Calculated properties

| Formula | Symmetry | Theory | Remark | Formation energy [eV per atom] |
|---|---|---|---|---|
| Pb6Hg2TeSSe6 | I4mm, no. 107 | LDA | doubtful: it includes the strain energy of another functional's geometry | -0.44 |
| Co7Cu | Fm-3m | r2SCAN | - | 0.05 |
| MgCdSSe | R3m, no. 160 | r2SCAN+SOC | - | -1.17 |
| Co2IrNi2Al5 | Amm2 | PET-OMat-S (machine-learned potential) | - | -0.68 |